formula; case; theory; remark; result
amorphous InGaZnO4 of low density (5.24 g/cm³); In atom (bonded to 5 O at 2.04 to 2.35 Å), defect-free, quenched sample 7; LAK on r²SCAN geometries; "such values missed their lab check, which had only other elements; a learned potential made the glass"; quadrupole coupling C_Q of ¹¹⁵In 233 MHz
amorphous In-Zn-O with In:Zn = 1:1; "In atom (bonded to 5 O; 3.10 Å from the defect) at interstitial H (charge -1; as H on metal; nearest metals Zn at 1.8 Å, In at 1.9 Å, Zn at 2.0 Å, Zn at 3.0 Å and In at 3.1 Å)"; LAK on r²SCAN geometries; "such values missed their lab check, which had only other elements; a learned potential made the glass; it may ionize in a larger cell; usually not the lowest form at this charge; the sign means little, as η is near 1"; quadrupole coupling C_Q of ¹¹⁵In -179 MHz
amorphous In-Ga-Zn oxide (In:Ga:Zn = 3:1:2); "In atom (bonded to 5 O; to 6 O without the defect; 2.35 Å from the defect) at an O vacancy (charge 0; the missing O was bonded to 2 In and 1 Ga; nearest metals In at 1.7 Å, In at 2.3 Å, Ga at 2.4 Å, Ga at 3.1 Å and Zn at 3.5 Å)"; r2SCAN; "such values missed their lab check, which had only other elements; a learned potential made the glass; it may ionize in a larger cell"; "quadrupole coupling C_Q of ¹¹⁵In -268 MHz; field-gradient asymmetry η 0.53"
amorphous indium gallium zinc oxide with an atomic ratio of In:Ga:Zn = 5:1:6; In atom (bonded to 6 O at 2.12 to 2.41 Å), quenched structure 4, no defects; r2SCAN; "such values missed their lab check, which had only other elements; a learned potential made the glass"; "quadrupole coupling C_Q of ¹¹⁵In -132 MHz; field-gradient asymmetry η 0.58"
amorphous indium gallium zinc oxide with an atomic ratio of In:Ga:Zn = 1:4:1; "In atom (with a share of the trapped electrons; neighbours O at 2.13, 2.18, 2.20 and 2.26 Å; nearest metal Ga at 2.65 Å; 4.54 Å from the defect) at interstitial H (charge -1; as a hydroxyl; nearest metals Ga at 2.4 Å, In at 2.4 Å, Ga at 2.6 Å, Ga at 2.7 Å and Ga at 3.3 Å)"; LAK on r²SCAN geometries; "such values missed their lab check, which had only other elements; a learned potential made the glass; metals trap two of the electrons, and in HSE06 such forms are almost never as stable as charge +1; includes a lasting rearrangement of the glass; the sign means little, as η is near 1"; "quadrupole coupling C_Q of ¹¹⁵In -266 MHz; field-gradient asymmetry η 0.85"
amorphous In-Zn-O with In:Zn = 2:1; "In atom (with a share of the trapped electrons; neighbours O at 2.14, 2.23, 2.23, 2.26 and 2.48 Å; nearest metal Zn at 3.07 Å; 3.73 Å from the defect) at interstitial H (charge -1; as a hydroxyl; nearest metals Zn at 2.6 Å, In at 2.7 Å, In at 2.8 Å, Zn at 2.9 Å and In at 3.1 Å)"; LAK on r²SCAN geometries; "such values missed their lab check, which had only other elements; a learned potential made the glass; it may ionize in a larger cell; metals trap two of the electrons, and in HSE06 such forms are almost never as stable as charge +1"; "quadrupole coupling C_Q of ¹¹⁵In -92 MHz; field-gradient asymmetry η 0.45"
amorphous indium gallium zinc oxide with an atomic ratio of In:Ga:Zn = 1:1:2; "In atom (bonded to 5 O; 2.84 Å from the defect) at an O vacancy holding one H (charge +1; as H on metal; the missing O was bonded to 1 In and 2 Zn; nearest metals Zn at 1.8 Å, Zn at 1.9 Å, In at 2.8 Å, Zn at 2.8 Å and Zn at 3.3 Å)"; r2SCAN; "such values missed their lab check, which had only other elements; a learned potential made the glass"; "quadrupole coupling C_Q of ¹¹⁵In -455 MHz; field-gradient asymmetry η 0.56"
In2O3 in the amorphous phase; In atom (bonded to 6 O at 2.11 to 2.37 Å) (the lower in coupling of 2 such), quenched structure 3, no defects; r2SCAN; "such values missed their lab check, which had only other elements; a learned potential made the glass"; "quadrupole coupling C_Q of ¹¹⁵In -210 MHz; field-gradient asymmetry η 0.81"
amorphous indium gallium zinc oxide with an atomic ratio of In:Ga:Zn = 2:1:2; "In atom (bonded to 6 O; 3.43 Å from the defect) at interstitial H (charge +1; as a hydroxyl; nearest metals Ga at 2.4 Å, In at 2.4 Å, In at 2.7 Å, Zn at 2.8 Å and Zn at 3.0 Å)"; HSE06 on r²SCAN geometries; "such values missed their lab check, which had only other elements; a learned potential made the glass"; quadrupole coupling C_Q of ¹¹⁵In 227 MHz
amorphous In-Ga-Zn oxide (In:Ga:Zn = 3:1:1); "In atom (neighbours O at 2.08, 2.11, 2.21, 2.22 and 2.32 Å; nearest metal Zn at 3.19 Å; 2.2 Å from the defect) at an O vacancy (charge +2; the missing O was bonded to 3 In; nearest metals In at 2.2 Å, In at 2.2 Å, In at 2.7 Å, In at 3.4 Å and In at 3.6 Å)"; HSE06 on r²SCAN geometries; "such values missed their lab check, which had only other elements; a learned potential made the glass; includes a lasting rearrangement of the glass"; "quadrupole coupling C_Q of ¹¹⁵In -202 MHz; field-gradient asymmetry η 0.47"
amorphous In-Zn-O with In:Zn = 1:3; "In atom (with a share of the trapped electrons; neighbours O at 2.11, 2.12, 2.16, 2.36 and 2.44 Å; nearest metal In at 2.79 Å; 4.25 Å from the defect) at interstitial H (charge -1; as a hydroxyl; nearest metals Zn at 2.4 Å, Zn at 2.5 Å, Zn at 2.6 Å, Zn at 2.6 Å and Zn at 2.7 Å)"; r2SCAN; "such values missed their lab check, which had only other elements; a learned potential made the glass; it may ionize in a larger cell; metals trap two of the electrons, and in HSE06 such forms are almost never as stable as charge +1"; "quadrupole coupling C_Q of ¹¹⁵In -147 MHz; field-gradient asymmetry η 0.14"
amorphous indium gallium zinc oxide with an atomic ratio of In:Ga:Zn = 1:2:1; "In atom (with a share of the trapped electrons; neighbours O at 2.15, 2.15 and 2.15 Å; nearest metal Ga at 2.67 Å; 2.5 Å from the defect) at interstitial H (charge -1; as a hydroxyl; nearest metals Ga at 2.4 Å, In at 2.5 Å, Ga at 3.0 Å, In at 3.3 Å and Ga at 3.3 Å)"; HSE06 on r²SCAN geometries; "such values missed their lab check, which had only other elements; a learned potential made the glass; metals trap two of the electrons, and in HSE06 such forms are almost never as stable as charge +1; includes a lasting rearrangement of the glass; the sign means little, as η is near 1"; "quadrupole coupling C_Q of ¹¹⁵In -383 MHz; field-gradient asymmetry η 0.93"
amorphous indium gallium zinc oxide with an atomic ratio of In:Ga:Zn = 2:2:1; In atom (bonded to 5 O at 2.02 to 2.46 Å), quenched structure 5, no defects; r2SCAN; "such values missed their lab check, which had only other elements; a learned potential made the glass; the sign means little, as η is near 1"; "quadrupole coupling C_Q of ¹¹⁵In -214 MHz; field-gradient asymmetry η 0.91"
amorphous indium gallium zinc oxide with an atomic ratio of In:Ga:Zn = 2:1:1; "In atom (bonded to 6 O; 3.03 Å from the defect) at interstitial H (charge -1; as a hydroxyl; nearest metals Zn at 2.4 Å, Ga at 2.9 Å, In at 2.9 Å, In at 2.9 Å and In at 3.0 Å)"; r2SCAN; "such values missed their lab check, which had only other elements; a learned potential made the glass; it may ionize in a larger cell; metals trap two of the electrons, and in HSE06 such forms are almost never as stable as charge +1"; "quadrupole coupling C_Q of ¹¹⁵In 199 MHz; field-gradient asymmetry η 0.02"
amorphous In-Ga-O with In:Ga = 2:1; "In atom (bonded to 5 O; 3.54 Å from the defect) at an O vacancy (charge +2; the missing O was bonded to 1 In and 2 Ga; nearest metals Ga at 2.1 Å, In at 2.4 Å, Ga at 2.6 Å, In at 3.3 Å and In at 3.3 Å)"; LAK on r²SCAN geometries; "such values missed their lab check, which had only other elements; a learned potential made the glass"; quadrupole coupling C_Q of ¹¹⁵In 210 MHz
amorphous indium gallium zinc oxide with an atomic ratio of In:Ga:Zn = 1:3:2; "In atom (bonded to 6 O; 3.00 Å from the defect) at interstitial H (charge +1; as a hydroxyl; nearest metals Ga at 2.4 Å, Zn at 2.5 Å, Ga at 2.9 Å, In at 3.0 Å and In at 3.0 Å)"; LAK on r²SCAN geometries; "such values missed their lab check, which had only other elements; a learned potential made the glass"; quadrupole coupling C_Q of ¹¹⁵In 306 MHz
amorphous indium gallium zinc oxide with an atomic ratio of In:Ga:Zn = 10:1:1; "In atom (bonded to 6 O; 3.54 Å from the defect) at an O vacancy holding one H (charge +1; as H on metal; the missing O was bonded to 4 In; nearest metals In at 2.1 Å, In at 2.2 Å, In at 2.3 Å, In at 2.6 Å and In at 3.5 Å)"; LAK on r²SCAN geometries; "such values missed their lab check, which had only other elements; a learned potential made the glass"; quadrupole coupling C_Q of ¹¹⁵In -142 MHz
amorphous indium gallium zinc oxide with an atomic ratio of In:Ga:Zn = 1:1:4; "In atom (with a share of the trapped electrons; neighbours O at 2.17, 2.19, 2.20 and 2.42 Å; nearest metal Ga at 3.16 Å; 1.92 Å from the defect) at an O vacancy (charge 0; the missing O was bonded to 1 In, 1 Ga and 1 Zn; nearest metals In at 1.9 Å, Zn at 2.0 Å, Ga at 2.0 Å, Zn at 3.2 Å and Zn at 3.3 Å)"; LAK on r²SCAN geometries; "such values missed their lab check, which had only other elements; a learned potential made the glass; it may ionize in a larger cell; the sign means little, as η is near 1"; "quadrupole coupling C_Q of ¹¹⁵In -152 MHz; field-gradient asymmetry η 0.85"
amorphous indium gallium zinc oxide with an atomic ratio of In:Ga:Zn = 3:2:1; "In atom (bonded to 5 O; 3.96 Å from the defect) at an O vacancy (charge +2; the missing O was bonded to 2 In and 1 Ga; nearest metals In at 2.2 Å, Ga at 2.3 Å, In at 2.6 Å, In at 3.0 Å and Ga at 3.4 Å)"; HSE06 on r²SCAN geometries; "such values missed their lab check, which had only other elements; a learned potential made the glass"; quadrupole coupling C_Q of ¹¹⁵In 242 MHz
amorphous indium gallium zinc oxide with an atomic ratio of In:Ga:Zn = 4:2:3; In atom (bonded to 6 O at 2.10 to 2.39 Å), quenched structure 4, no defects; r²SCAN with semicore states; "such values missed their lab check, which had only other elements; a learned potential made the glass"; quadrupole coupling C_Q of ¹¹⁵In -163 MHz
amorphous In-Ga oxide (In:Ga = 3:1); "In atom (bonded to 6 O; 3.95 Å from the defect) at an O vacancy (charge +2; the missing O was bonded to 2 In and 1 Ga; nearest metals In at 2.1 Å, Ga at 2.4 Å, In at 2.8 Å, In at 3.1 Å and In at 3.5 Å)"; r2SCAN; "such values missed their lab check, which had only other elements; a learned potential made the glass; includes a lasting rearrangement of the glass; the sign means little, as η is near 1"; "quadrupole coupling C_Q of ¹¹⁵In -157 MHz; field-gradient asymmetry η 0.91"
amorphous indium gallium zinc oxide with an atomic ratio of In:Ga:Zn = 5:1:3; "In atom (bonded to 5 O; 3.98 Å from the defect) at interstitial H (charge +1; as a hydroxyl; nearest metals Zn at 2.4 Å, In at 2.7 Å, Ga at 2.8 Å, In at 2.8 Å and Zn at 3.0 Å)"; HSE06 on r²SCAN geometries; "such values missed their lab check, which had only other elements; a learned potential made the glass"; quadrupole coupling C_Q of ¹¹⁵In 288 MHz
amorphous In-Ga-O with In:Ga = 1:1; "In atom (with a share of the trapped electrons; neighbours O at 2.10, 2.17, 2.31 and 2.37 Å; nearest metal In at 2.78 Å; 2.68 Å from the defect) at interstitial H (charge -1; as a hydroxyl; nearest metals Ga at 2.5 Å, In at 2.7 Å, Ga at 2.8 Å, In at 3.1 Å and Ga at 3.3 Å)"; LAK on r²SCAN geometries; "such values missed their lab check, which had only other elements; a learned potential made the glass; it may ionize in a larger cell; metals trap two of the electrons, and in HSE06 such forms are almost never as stable as charge +1; includes a lasting rearrangement of the glass; the sign means little, as η is near 1"; "quadrupole coupling C_Q of ¹¹⁵In -340 MHz; field-gradient asymmetry η 0.85"
amorphous In-Ga oxide (In:Ga = 1:5); "In atom (bonded to 6 O; 3.95 Å from the defect) at interstitial H (charge +1; as a hydroxyl; nearest metals Ga at 2.4 Å, Ga at 2.5 Å, In at 2.7 Å, Ga at 2.8 Å and Ga at 3.0 Å)"; r2SCAN; "such values missed their lab check, which had only other elements; a learned potential made the glass; the sign means little, as η is near 1"; "quadrupole coupling C_Q of ¹¹⁵In 165 MHz; field-gradient asymmetry η 0.90"